Simulation summary

| formula | case | functional | remark | log10 of the equilibrium site occupancy (fraction of sites) by the intact molecule at 250 °C, neglecting reactions |
|---|---|---|---|---|
| non-crystalline SiO2 with an areal fluorine density of 4.1 atoms nm⁻² | butanethiol adsorbed, 1.45 nm² cell, gas at 10 Pa | transition-state theory on optB88-vdW//r2SCAN+rVV10 | not checked against measurements; one patch of a glass that a learned potential made; the slab has a lower form | -5.5 |